Hf7Rh6 (space group R-3m, #166) was studied in vdW-DF (remark: doubtful: it includes the strain energy of another functional's geometry), where its formation energy per atom equals -0.67 eV/atom. Within SevenNet-l3i5 (machine-learned potential), Sc3Hf2TaIr6 (space group Cmmm, #65) is found to have a formation energy per atom of -0.95 eV/atom. Al3Se2S (space group Immm, #71) was studied in PBEsol, where its formation energy per atom equals -0.49 eV/atom. Within PET-MAD-S 1.6 (machine-learned potential), ZrNbAg6 (space group Amm2) is found to have a formation energy per atom of 0.19 eV/atom. Within r2SCAN+D3(BJ), C20F18 (space group C2) is found to have a formation energy per atom of -0.92 eV/atom. CuHgGe2P3As (space group P1, #1) was studied in PET-OMat-S (machine-learned potential), where its formation energy per atom equals 0.00 eV/atom. Within PBEsol, PbSnZnSe3 (space group I4mm, #107) is found to have a formation energy per atom of -0.41 eV/atom. Sn2Si2CGe3 (space group Cmm2, #35) was studied in PBEsol, where its formation energy per atom equals 0.32 eV/atom. KS3 (space group C2, #5) was studied in RPA@r2SCAN (remark: doubtful: it includes the strain energy of another functional's geometry), where its formation energy per atom equals -0.67 eV/atom. SrRh4P3 (space group P4/mmm) was studied in PBEsol, where its formation energy per atom equals -0.90 eV/atom. Within r²SCAN, TiBiO3 (space group Pm-3m, #221) is found to have a formation energy per atom of -2.12 eV/atom. LiBaPb3B3N6 (space group R-3m) was studied in PBEsol, where its formation energy per atom equals -0.38 eV/atom.